Computed values

With r2SCAN meta-GGA, we obtain for Tl2MnSnTe4 [I-42m] a bulk modulus K of 23 GPa.
Calculations on Ca2V3O8 [C2/m] with r2SCAN+U yield a bulk modulus K of 132 GPa.
Calculations on Hf₂NiGa₃ [R-3m] with DFT (PBEsol) yield a bulk modulus K of 147 GPa.
With r2SCAN+rVV10, we obtain for Zr4Pt2N [Fd-3m] a bulk modulus K of 188 GPa.
Calculations on HgIn₄Te₃ [P2/c] with r2SCAN+rVV10 yield a bulk modulus K of 40 GPa.
Calculations on La₂CuAg [Amm2] with r2SCAN meta-GGA yield a bulk modulus K of 50 GPa.
With r2SCAN+U, we obtain for ScCrTeO₆ [P-31c] a bulk modulus K of 179 GPa.
With r2SCAN+rVV10, we obtain for YBi₂O₄Br [P4/mmm] a bulk modulus K of 79 GPa.
With r2SCAN meta-GGA, we obtain for Sr₆GaN₅ [P6₃/mcm] a bulk modulus K of 67 GPa.
With r2SCAN meta-GGA, we obtain for Fe₅Co₃ [Im-3m] a bulk modulus K of 206 GPa.
Calculations on K₃TiS₃ [C2/m] with r2SCAN+rVV10 yield a bulk modulus K of 25 GPa.
Calculations on Cu2ZnSiTe2S2 [P1] with r2SCAN+rVV10 yield a bulk modulus K of 72 GPa.
Calculations on Sr₃TiNb₄O₁₅ [Pc] with r2SCAN meta-GGA yield a bulk modulus K of 125 GPa.
Calculations on Ti4CO5 [C2] with r2SCAN meta-GGA yield a bulk modulus K of 213 GPa.
Calculations on antiperovskite Na₃OI with r2SCAN meta-GGA yield a bulk modulus K of 34 GPa.
Calculations on CuAl2-type FeSn₂ with r2SCAN meta-GGA yield a bulk modulus K of 81 GPa.